{"compound": "monoclinic Ga2Pd3Mn", "space_group": "P2/m", "method": "r2SCAN meta-GGA", "3d orbital population per Mn atom (occupied states)": 5.4, "normalized first moment of the occupied Mn 3d projected density of states about E_F [eV]": -3.51, "4d orbital population per Pd atom (occupied states)": 9.3, "normalized first moment of the occupied Pd 4d projected density of states about E_F [eV]": -3.68, "4s orbital population per Ga atom (occupied states)": 1.1, "normalized first moment of the occupied Ga 4s projected density of states about E_F [eV]": -7.57}
{"compound": "hexagonal tungsten dinitride (WN2)", "space_group": "P6422", "method": "r2SCAN meta-GGA", "5d orbital population per W atom (occupied states)": 3.4, "centre of gravity of the occupied W 5d states with respect to the top of the valence band [eV]": -3.97, "2p orbital population per N atom (occupied states)": 4.0, "centre of gravity of the occupied N 2p states with respect to the top of the valence band [eV]": -2.77}
{"compound": "orthorhombic HgGeS", "space_group": "Pmmn", "method": "r2SCAN+rVV10", "5d orbital population per Hg atom (occupied states)": 10, "normalized first moment of the occupied Hg 5d projected density of states about E_F [eV]": -6.97, "4s orbital population per Ge atom (occupied states)": 1.8, "normalized first moment of the occupied Ge 4s projected density of states about E_F [eV]": -7.56, "4p orbital population per Ge atom (occupied states)": 2.1, "3p orbital population per S atom (occupied states)": 4.5}
{"compound": "La4SnSbS2", "space_group": "P2/m", "method": "r2SCAN+rVV10", "5d orbital population per La atom (occupied states)": 2.0, "normalized first moment of the occupied La 5d projected density of states about E_F [eV]": -2.63, "4f orbital population per La atom (occupied states)": 0.2, "normalized first moment of the occupied La 4f projected density of states about E_F [eV]": -1.92, "5s orbital population per Sn atom (occupied states)": 1.3, "normalized first moment of the occupied Sn 5s projected density of states about E_F [eV]": -6.73}
{"compound": "orthorhombic Y5Si2Se2", "space_group": "Cmce", "method": "r2SCAN meta-GGA", "4d orbital population per Y atom (occupied states)": 2.2, "normalized first moment of the occupied Y 4d projected density of states about E_F [eV]": -2.49, "3p orbital population per Si atom (occupied states)": 3.1, "normalized first moment of the occupied Si 3p projected density of states about E_F [eV]": -2.57, "4p orbital population per Se atom (occupied states)": 4.6, "normalized first moment of the occupied Se 4p projected density of states about E_F [eV]": -4.86}
{"compound": "cubic SnZrSrRaO6", "space_group": "F-43m", "method": "r2SCAN meta-GGA", "4d orbital population per Zr atom (occupied states)": 1.9, "centre of gravity of the occupied Zr 4d states with respect to the top of the valence band [eV]": -2.77, "5s orbital population per Sn atom (occupied states)": 0.6, "centre of gravity of the occupied Sn 5s states with respect to the top of the valence band [eV]": -6.16, "5p orbital population per Sn atom (occupied states)": 0.9, "centre of gravity of the occupied Sn 5p states with respect to the top of the valence band [eV]": -3.65}
{"compound": "PbOsF7", "space_group": "P-1", "method": "r2SCAN+rVV10", "2p orbital population per F atom (occupied states)": 5.5, "centre of gravity of the occupied F 2p states with respect to the top of the valence band [eV]": -3.85}
{"compound": "tetragonal BeZnTe2", "space_group": "I-42d", "method": "r2SCAN+rVV10", "3d orbital population per Zn atom (occupied states)": 10, "centre of gravity of the occupied Zn 3d states with respect to the top of the valence band [eV]": -6.92, "5s orbital population per Te atom (occupied states)": 1.6, "centre of gravity of the occupied Te 5s states with respect to the top of the valence band [eV]": -11.23, "5p orbital population per Te atom (occupied states)": 4.6, "centre of gravity of the occupied Te 5p states with respect to the top of the valence band [eV]": -2.64}